## Mo1 Ru1 Ti2 (P4/mmm), Mo_Ti (q = 0), periodic cell with 32 atoms
DFT (PBEsol) results
DOS within ~0.4 eV of E_F: 0.784 states/eV per atom

## Ca1 La2 Si2 (P4/mbm), B_i (q = 0), periodic cell with 30 atoms
r2SCAN+SOC results
DOS within ~0.4 eV of E_F: 0.425 states/eV per atom

## C1 Ge3 Si8 (Cm), V_Ge (q = 0) (next to 1 C), periodic cell with 36 atoms
HSE06 hybrid DFT results
DOS within ~0.4 eV of E_F: 0.112 states/eV per atom

## Ti6Co7Al16 (Fm-3m), neutral Co vacancy (site 1 of 2), 29-atom cell
HSE06 hybrid DFT results
DOS within ~0.4 eV of E_F: 0.459 states/eV per atom

## Ca1 Co1 Cu1 Ge2 (I-4m2), Ge_Cu (q = 0), periodic cell with 25 atoms
BEEF-vdW results
DOS within ~0.4 eV of E_F: 0.651 states/eV per atom
spin polarization around the Fermi energy: -15.13 %
largest on-site spin moment: 0.557 μ_B

## MnFe11Ir4 (Pm-3m)
r2SCAN meta-GGA results
DOS within ~0.4 eV of E_F: 0.565 states/eV per atom
spin polarization around the Fermi energy: -36.83 %
largest on-site spin moment: 3.546 μ_B
mixing energy relative to Fe3Ir and Mn3Ir in the Fm-3m structure: 20.51 meV atom⁻¹

## Al1 Ga2 Y6 (P-62m), Al_Y (q = 0) (11-fold site), periodic cell with 27 atoms
r2SCAN+SOC results
DOS within ~0.4 eV of E_F: 0.975 states/eV per atom

## Ir2CuNi (Pmm2)
DFT (PBEsol) results
DOS within ~0.4 eV of E_F: 1.137 states/eV per atom
mixing energy relative to IrNi and IrCu in the Pmmn structure: 10.65 meV atom⁻¹

## Ni2 Si2 Yb1 (I4/mmm)
HISS results
DOS within ~0.4 eV of E_F: 0.465 states/eV per atom

## La3 O1 Sn1 (R-3m), Cl_O, 1 of 7 replaced
DFT (PBEsol) results
DOS within ~0.4 eV of E_F: 0.922 states/eV per atom

## Ag1 Al7 La2 (P-4m2), La_i (q = 0), periodic cell with 30 atoms
r2SCAN meta-GGA results
DOS within ~0.4 eV of E_F: 0.407 states/eV per atom

## Ga1 N2 Sn1 Zr4 (P-6m2), V_N (q = 0), periodic cell with 32 atoms
r2SCAN meta-GGA results
DOS within ~0.4 eV of E_F: 0.474 states/eV per atom

## Ca1 Fe1 P2 Ru1 (I-4m2), Se_P, 1 of 10 replaced
r2SCAN+rVV10 results
DOS within ~0.4 eV of E_F: 0.396 states/eV per atom

## Au8 Ca1 Ni4 (C2/m)
HSE06 hybrid DFT results
DOS within ~0.4 eV of E_F: 0.400 states/eV per atom

## Mo2Co3RhCu2 (C222)
r2SCAN+rVV10 results
DOS within ~0.4 eV of E_F: 0.659 states/eV per atom
mixing energy relative to MoRh2Cu and MoCo2Cu in the I4/mmm structure: 22.02 meV atom⁻¹

## Au2 Cu1 Ta1 (P4/mmm)
DFT (PBEsol) results
DOS within ~0.4 eV of E_F: 0.537 states/eV per atom

## MnCo3Al2 (P-3m1)
DFT (PBEsol) results
DOS within ~0.4 eV of E_F: 0.607 states/eV per atom
spin polarization around the Fermi energy: 57.38 %
largest on-site spin moment: 2.666 μ_B

## Al5 Nb1 Ti4 (Cm)
vdW-DF2 results
DOS within ~0.4 eV of E_F: 0.801 states/eV per atom

## B2 La1 N1 Rh2 (I4/mmm), Cl_N, 1 of 5 replaced
DFT (PBEsol) results
DOS within ~0.4 eV of E_F: 0.230 states/eV per atom

## Ga2 Pd7 Sc1 (I4/mmm), Li_Pd (4-fold site), dopant: Li, 14.3%
MGGAC results
DOS within ~0.4 eV of E_F: 0.319 states/eV per atom

## Ga9 Sc2 Ti1 (P4/mmm), V_Ga (q = 0) (site 2 of 4), periodic cell with 24 atoms
DFT (PBEsol) results
DOS within ~0.4 eV of E_F: 0.386 states/eV per atom

## Ag7 Cu1 (Fm-3m), Co_Cu, 1 of 4 replaced
SCAN+rVV10 results
DOS within ~0.4 eV of E_F: 0.357 states/eV per atom
spin polarization around the Fermi energy: -28.02 %
total spin moment per cell: 1.846 μ_B
largest on-site spin moment: 1.986 μ_B

## In3 Mg2 S8 V1 (R-3m)
DFT-LDA results
DOS within ~0.4 eV of E_F: 0.270 states/eV per atom
spin polarization around the Fermi energy: 99.40 %
largest on-site spin moment: 2.160 μ_B

## Ge4 Si1 Sn3 (Amm2), Ge_Sn (q = 0) (next to 2 Ge and 2 Sn), periodic cell with 32 atoms
r2SCAN meta-GGA results
DOS within ~0.4 eV of E_F: 0.067 states/eV per atom